Within WC, Cu3Au-type Pt3Ti (-2% strain applied along the [111] axis) is found to have a DOS near EF (about ±0.2 eV) of 0.445 states/eV per atom and an average band velocity magnitude at EF of 2.496 10⁵ m/s.
Within HISS, PtGe2 (platinum digermanide) (space group Pnnm, orthorhombic) (under biaxial strain of +2% in the (001) plane) is found to have a DOS near EF (about ±0.2 eV) of 0.276 states/eV per atom and a half-trace of the in-plane stress tensor (compression negative) of 6.335 GPa.
Within GGA-PBEsol, Al5P2As2Sb (space group R3m) is found to have a calculated lowest direct bandgap of 0.707 eV.
BaCaAs2 (space group P-6m2) was studied in SevenNet-0 (machine-learned potential), where its mean atomic volume equals 31.9 A^3/atom.
Ga2In2AsSb3 (space group Cm, monoclinic) (P = 3 GPa) was studied in GGA-PBEsol (remark: without LO-TO splitting), where its highest Γ-point phonon frequency equals 255 1/cm.
PtIrNiNb (space group Pmmm, orthorhombic) was studied in HSE06, where its bulk modulus B0 equals 285 GPa.
Within r²SCAN, AlAuSe2O8 (space group C2/m, monoclinic) (remark: doubtful) is found to have a hole effective mass mh* harmonically averaged over directions of 4.503 mₑ.
Within WC, FeGa2Si (space group P63/mmc) (-2.4% biaxial strain in the (0001) plane) is found to have a mean atomic volume of 13.2 A^3/atom.
Within GGA-PBEsol, AgCo4Nb (space group F-43m, cubic) is found to have a formation enthalpy of -0.02 eV atom⁻¹.
Within PET-OMAD-S (machine-learned potential), Hf2PbBaO6 (space group Imm2, orthorhombic) (remark: without LO-TO splitting) is found to have a highest Γ-point phonon frequency of 797 1/cm.
Within r²SCAN, AlCuIr2 (space group P4/mmm, tetragonal) is found to have a mean atomic volume of 13.1 A^3/atom.
Within AM05, ordered Ta1.5Nb2.5Au (space group Amm2, orthorhombic) (remark: doubtful: it includes the strain energy of another functional's geometry) is found to have a formation enthalpy of -0.06 eV atom⁻¹.
Within r²SCAN, K2ThSnSeS3 (space group Pm) is found to have a mean interatomic distance between selenium and its 6 nearest neighbouring atoms of 3.116 Å and a mean interatomic distance between sulfur and its 6 nearest neighbouring atoms of 3.076 Å.
ordered Mg0.5Zn0.5S (space group P3m1, trigonal) (+1% strain applied along the [1-100] axis) was studied in vdW-DF-cx, where its strain energy equals 0.366 meV atom⁻¹ and its uniaxial stress (tension positive) equals 0.584 GPa.
Within vdW-DF2, RhMo2Ti2 (space group I4/mmm, tetragonal) is found to have a DOS near EF (about ±0.2 eV) of 0.513 states/eV per atom.
NiBaS3 (space group P6_3/mmc, hexagonal) was studied in r²SCAN (remark: doubtful: the average over energy may be far from the value at the Fermi level itself, and can even change the other way), where its DOS near EF (about ±0.2 eV) equals 0.163 states/eV per atom.
CdPb3Se4 (space group R-3m, rhombohedral) was studied in LDA, where its calculated lowest direct bandgap equals 0.404 eV.
Within r²SCAN, Al2ZnSeS3 (space group Cm, monoclinic) is found to have a low-frequency dielectric constant of 7.7.
Within GGA-PBEsol, HfTiZrSn (space group P4mm) (on the lattice of HfTiNbSn) is found to have a basal-plane ρλ of 8.609 10⁻¹⁶ Ω m² and a ρ × λ parallel to the c axis of 21.18 10⁻¹⁶ Ω m².
Within r2SCAN-L, Al2AgCuNi4 (space group Cmmm, orthorhombic) is found to have a mean atomic volume of 12.2 A^3/atom.
Cu4FeS4 (space group I-42m, tetragonal) was studied in HSE06, where its mean atomic volume equals 17.2 A^3/atom.
Within rSCAN, Si2GeS6 (space group Fdd2, orthorhombic) is found to have a calculated bandgap energy of 3.00 eV.
TiZrSr2O6 (space group C2/m, monoclinic) (under biaxial strain of -0.8% in the (001) plane) was studied in GGA-PBEsol, where its lowest Γ-point phonon frequency excluding acoustic modes (imaginary reported as negative) equals 69.37 1/cm, its mean electronic dielectric constant ε∞ equals 5.362 and its polarization-averaged long-wavelength refractive index equals 2.316.
Within HSE06, Cu3Ti (space group I4/mmm, tetragonal) (at the lattice parameters of TiAl3) is found to have a total magnetic moment per atom of 0.25 μ_B/atom.
Within PBEsol+D3(BJ), In2BiSbTe6 (space group Pm, monoclinic) (remark: doubtful: it includes the strain energy of another functional's geometry) is found to have a formation enthalpy of -0.16 eV atom⁻¹.
Ag2CoSnS4 (space group I-42m) was studied in AM05 (remark: not the ground state; doubtful: it includes the strain energy of another functional's geometry), where its formation enthalpy equals -0.13 eV atom⁻¹.
VPt2Al (space group Fm-3m) was studied in GGA-PBEsol, where its mean atomic volume equals 14.5 A^3/atom.
Within GGA-PBEsol, HgSrSi (space group P6_3/mmc, hexagonal) (+2.4% strain applied along the [0001] axis) is found to have a mean atomic volume of 25.8 A^3/atom.
AgLaPbSeTe2 (space group Cmcm, orthorhombic) was studied in PET-OMAD-S (machine-learned potential), where its lowest Γ-point phonon frequency excluding acoustic modes (imaginary reported as negative) equals 18.20 1/cm.
AlRu4Nb3 (space group Cmmm, orthorhombic) was studied in HSE06, where its calculated bandgap energy equals 0.00 eV.
Within GGA-PBEsol, Al5N2P2As (space group R3m) (-3% uniaxial strain along [1-100]) is found to have a DOS near EF (about ±0.2 eV) of 0.085 states/eV per atom, a strain energy of 5.158 meV atom⁻¹ and a uniaxial stress (tension positive) of -3.457 GPa.
TbOF (space group P4/nmm) was studied in LDA, where its DOS near EF (about ±0.2 eV) equals 3.489 states/eV per atom, its spin polarization near the Fermi level equals -99.99 % and its largest on-site spin moment equals 5.898 μB.